DFT results

Within r²SCAN+rVV10, one H atom on ML h-BN (freestanding, no defects) (remark: r2SCAN+rVV10 missed the one such barrier measured; bonds of the sheet break open) is found to have an energy of the penetration transition state with respect to the isolated atom of 2.91 eV and an energy relative to ½ H2 (at the transition state for passing through) of 5.24 eV.